Crystal & Symmetry & System & Method & Remark & Result \\
\hline
tetragonal WTa5 (110) surface & P4/mmm & 9.2 Å film & WC & doubtful & average DOS within approximately ±0.2 eV of the Fermi level 1.010 states/eV per atom \\
CsRbMg2P2 & P4mm & - & TPSS & doubtful: it includes the strain energy of another functional's geometry & enthalpy of mixing ΔH_mix from the P4/nmm end members CsMgP and RbMgP 3.255 meV per atom \\
trigonal NbZnF6 & P312 & neutral interstitial fluorine, 24-atom cell, from the pure elements & PET-MAD-S 1.6 (machine-learned potential) & - & ΔEf -3.3 eV \\
CrRu5Al4 & P4/mmm & (110) surface, 4.2 Å film & r2SCAN+rVV10 & doubtful: it includes the strain energy of another functional's geometry & surface energy per unit area 2.8 J m⁻² \\
tetragonal Mo2CeCSi2 & P4/mmm & arsenic on the silicon site, 1 in 8 & LDA & - & average DOS within approximately ±0.4 eV of the Fermi level 1.471 states/eV per atom \\
tetragonal IrNi3La2Ge4 & P4mm & neutral iridium-on-nickel antisite (5-fold site), 30-atom cell, from the pure elements & PET-OMat-S (machine-learned potential) & - & ΔEf -0.1 eV \\
4H-SnS2 & - & arsenic on the tin site, 1 in 8 & HSE06 & doubtful: it includes the strain energy of another functional's geometry & ΔE_sub 2.0 eV \\
monoclinic PtTiS2Se2 & Pm & antimony on the selenium site (next to 1 Pt and 2 Ti), 1 in 8 & r²SCAN & - & theoretical occupied-unoccupied gap 0.000 eV \\
orthorhombic Ti4La3O12 & Amm2 & neutral titanium-on-lanthanum antisite (site 2 of 3), 38-atom cell, from the pure elements & SOGGA & doubtful: it includes the strain energy of another functional's geometry & ΔEf 4.0 eV \\
CdHg2S3 & I-4m2 & (100) surface, 6.2 Å film & PBEsol & - & surface energy per unit area 0.3 J m⁻² \\
CsRb2CrF6 & Fm-3m & - & DD-RSH-CAM & - & net spin moment 0.3 μB per atom \\
rhombohedral Au3Mg4As & R-3m & - & HSE06 & - & average DOS within approximately ±0.2 eV of the Fermi level 0.261 states/eV per atom \\
tetragonal Al2Cu2Ag (100) surface & P4/mbm & 3.6 Å film & EAM (force field) & - & surface energy per unit area 1.3 J m⁻² \\
α-Ta2C & P-3m1 & nickel on the tantalum site, 1 in 18 & optPBE-vdW & - & ΔE_sub 2.5 eV \\
tetragonal InZnAg2 & I4/mmm & copper on the silver site, 1 in 16 & PET-OMat-S (machine-learned potential) & - & ΔE_sub 0.2 eV \\
monoclinic Tl3Rb2KI6 & C2/m & - & TPSS & doubtful & orientationally averaged effective hole mass (harmonic average) 1.574 mₑ \\
Ta2VO6 & P-31m & (11-20) surface, 10.3 Å film & PBEsol & - & work function Φ 4.4 eV \\
In3Se4 & R-3m & Be substituting for In (3-fold site), 1 in 12 & HSE06+D3(BJ) & doubtful & ΔE_sub -0.1 eV \\
hexagonal LiNaO2 (11-20) surface & P63/mmc & 4.9 Å film & PBEsol & - & electron affinity (EA) 1.9 eV \\
chalcopyrite AgInS2 & I-42d & Hg substituting for In, 1 in 10 & LDA & doubtful: it includes the strain energy of another functional's geometry & ΔE_sub 1.6 eV \\
tetragonal CuNi9Fe2 & P4/mmm & neutral copper-on-iron antisite, 48-atom cell & BEEF-vdW & - & average DOS within approximately ±0.4 eV of the Fermi level 0.938 states/eV per atom; spin polarization near the Fermi level -57.03 %; total spin magnetic moment of the cell 39.89 Bohr magnetons; highest spin magnetic moment among all atomic sites 2.794 Bohr magnetons \\
orthorhombic Al8CuRu3 (010) surface & Immm & 8.3 Å film & r2SCAN+SOC & doubtful & work function Φ 3.3 eV \\
D022 NbAl3 & I4/mmm & (100) surface, 9.6 Å film & PBEsol & - & surface energy per unit area 2.2 J m⁻² \\
tetragonal Ti4LaBa3O12 & P4/mmm & strontium on the barium site (site 2 of 3), 1 in 6 & HSE06 & - & average DOS within approximately ±0.4 eV of the Fermi level 0.172 states/eV per atom \\
B2 CoSc (110) surface & - & 10.9 Å film & PBEsol+DMFT & - & largest long-lived d-shell local moment in the paramagnetic state 0.712 Bohr magnetons; instantaneous d-shell moment (maximum over sites) 1.599 Bohr magnetons; quasiparticle mass renormalization 1.715 \\
ScPt4Al3 & R-3m & (11-20) surface, 4.3 Å film & MACE-MPA-0 (machine-learned potential) & - & surface energy per unit area 1.3 J m⁻² \\
CsLi5Bi2 & P3m1 & - & PET-MAD-S 1.6+D3(BJ) (machine-learned potential) & - & incompressibility 17 GPa \\
tetragonal W6NbTa & P4/mmm & neutral missing tantalum atom, 32-atom cell, from the pure elements & r2SCAN+rVV10 & - & ΔEf 4.8 eV \\
rhombohedral Pt6Sr2BSb & R-3m & aluminum on the boron site, 1 in 4 & r2SCAN+SOC & - & average DOS within approximately ±0.4 eV of the Fermi level 0.417 states/eV per atom \\
orthorhombic AgKRbP & Amm2 & neutral missing silver atom, 32-atom cell, from the pure elements & PBEsol & - & ΔEf 1.5 eV \\
orthorhombic PuNa3O4 & Fmmm & neutral argon interstitial defect, 32-atom cell & HSE06 & - & theoretical width of the largest electronic gap close to EF 1.113 eV; theoretical occupied-unoccupied gap 0.679 eV; total spin magnetic moment of the cell 12 Bohr magnetons; highest spin magnetic moment among all atomic sites 2.828 Bohr magnetons \\
monoclinic Hg6Mg2SeSTe6 & Pm & - & HSE06 & doubtful: it includes the strain energy of another functional's geometry & enthalpy of mixing ΔH_mix from the R3m end members MgHg3SeTe3 and MgHg3STe3 -0.885 meV per atom \\